First-principles data

GGA-PBE gives D03 Fe₃Ga (110) in No. 225 (film thickness 4.0 Å) a work function φ of 4.5 eV.
DFT-LDA gives TaMoN₂ (101̄0) in No. 164 (film thickness 4.9 Å) a work function φ of 4.9 eV.
r²SCAN gives the (001) surface of Ta3Ge4Si2 in C222 (20.0 Å film) a work function φ of 4.4 eV.
DFT-LDA predicts that a (11-20) film of NbN (about 9 Å thick, with In for the outermost Nb) has a work function φ of 4.2 eV.
GGA-PBEsol predicts that NbWSi₄ (010) in No. 11 (film thickness 9.1 Å) has a work function φ of 4.2 eV.
GGA-PBE predicts that bcc indium metal (001) (film thickness 7.6 Å) has a work function φ of 3.9 eV. Measurements on In (phase not stated) find a work function of 4.12 eV (polycrystal or average over low-index faces).
PW91 gives a sheet of SnSeTe (remark: doubtful) a work function φ of 5.0 eV.
r2SCAN+SOC gives the (001) surface of HfTa2C3 in I4/mmm (20.2 Å film) a work function φ of 3.5 eV.